BeHSbSr(11-20) surface (space group P3m1, no. 156), d_slab = 4.2 Å
functional: HSE
surface formation energy: 0.71 J/m^2

Pd2SbSr(001) surface (space group Pnma, no. 62), d_slab = 9.5 Å
functional: HSE
remark: doubtful: it includes the strain energy of another functional's geometry
surface formation energy: 1.00 J/m^2